* AsF5 (I4/m), -0.5% biaxial strain in the (001) plane: HSE06@PBE calculated bandgap energy 5.8 eV
* Ta (Im-3m), +2.4% uniaxial strain along [110]: DFT (PBEsol) calculated bandgap energy 0.0 eV; vs expt.: unstrained Ta (Im-3m): band gap 0 eV (a metal, no gap)